DFT results

Within r2SCAN meta-GGA, an O atom (bonded to 2 In and 1 Zn; to 2 In and 2 Zn without the defect; 3.56 Å from the defect) at interstitial H (charge -1; as H on metal; nearest metals In at 1.8 Å, Zn at 2.1 Å, In at 2.8 Å, Ga at 3.1 Å and Zn at 3.3 Å) in a-InGaZnO$_{4}$ (cooling rate 270 K/ps) (remark: such values missed their lab check; a learned potential made the glass; usually not the lowest form at this charge; includes a lasting rearrangement of the glass) is found to have a quadrupole coupling C_Q of ¹⁷O of 3.45 MHz and a field-gradient asymmetry η of 0.88.